Simulation summary

compound  method  breaking C-H bond distance at the TS [Å]  rigid-slab imaginary frequency at the first-order saddle point, given as a positive number [cm-1]  net Bader charge of the adsorbate at the transition state [e]  change in forward activation energy on including zero-point energy [eV]
elementary step CH3CNHCH3* + * → CH3CNHCH2* + H* on Ru(10-15)  rev-vdW-DF2  1.48  940  -0.28  -0.16